Calculated properties

indium phosphide in #216, sulfur replacing phosphorus at the indium core of the Lomer edge dislocation, Burgers vector 1/2⟨110⟩, line along ⟨110⟩, glide plane (001), core structure: 5/7 ring, one defect per 16.7 Å of line; dielectric-dependent r2SCAN hybrid on r2SCAN geometries (remark: the same calculation in r2SCAN missed its lab check in Si; includes the potential of a charged line, which depends on the cell; the crystal between the cell's cores is strongly sheared); defect–dislocation binding energy for q = +1, positive for attraction 0.88 eV
silicon in #227, vacancy-type Frank partial with interstitial Ni at its core,, Burgers vector 1/3⟨111⟩, line along ⟨110⟩, fault plane (111), core structure: 5/7 ring, with every atom fourfold, one defect per 15.4 Å of line; r2SCAN (remark: this method missed its lab check); defect–dislocation binding energy for q = 0, positive for attraction 0.69 eV
aluminum nitride in #186, Ge substituting for Al at an a-type threading edge dislocation (TED), Burgers vector 1/3⟨11-20⟩, line along [0001], glide plane (1-100), core structure: 4 ring, one defect per 10.0 Å of line; dielectric-dependent r2SCAN hybrid on r2SCAN geometries (remark: the same calculation in r2SCAN missed its lab check in Si; the clean core has a lower form, which was corrected for; the core shifts or is rebuilt, so it depends on the defects' spacing); defect–dislocation interaction energy at EF = Eg/2 above the VBM, attraction counted as positive, charge -1 at the core and +1 in bulk 0.91 eV
SiC in P63mc, Sc on Si's site at the Si core of the basal 30° Shockley partial, 4H polytype, Burgers vector 1/3⟨1-100⟩, line along ⟨11-20⟩, glide plane (0001), core structure: glide set, with its core atoms paired along the line, one defect per 12.3 Å of line; r2SCAN (remark: this method missed its lab check in Si); Eb to the dislocation (Eb > 0 attractive), EF − E_VBM = 0.44 eV 2.14 eV; Eb to the dislocation (Eb > 0 attractive), EF − E_VBM = 2.44 eV 1.03 eV
gallium arsenide in #216, boron replacing gallium at the arsenic core of the Lomer edge dislocation, Burgers vector 1/2⟨110⟩, line along ⟨110⟩, glide plane (001), core structure: 5/7 ring, one defect per 16.0 Å of line; r2SCAN (remark: this method missed its lab check in Si; the crystal between the cell's cores is strongly sheared); Eb to the dislocation (Eb > 0 attractive), EF − E_VBM = 0.24 eV 0.97 eV; Eb to the dislocation (Eb > 0 attractive), EF − E_VBM = 0.37 eV 0.97 eV
tantalum in #229, Al_Ta at the 1/2⟨111⟩ screw dislocation, slip vector 1/2⟨111⟩, line sense along ⟨111⟩, one defect per 8.5 Å of dislocation length; RPBE on PBEsol geometries (remark: the same calculation in r2SCAN missed its lab check); Eb to the dislocation, positive if attractive 0.27 eV
germanium in #227, S dopant on the Ge lattice site at the Shockley partial with 30° between its line and Burgers vector, Burgers vector 1/6⟨112⟩, line along ⟨110⟩, glide plane (111), core structure: glide set, with its core atoms paired along the line, one defect per 16.1 Å of line; HSE06 on r2SCAN geometries (remark: the same calculation in r2SCAN missed its lab check in Si; an electronic state is unsure); Eb to the dislocation (Eb > 0 attractive), EF − E_VBM = 0.11 eV 0.73 eV; Eb to the dislocation (Eb > 0 attractive), EF − E_VBM = 0.61 eV 1.28 eV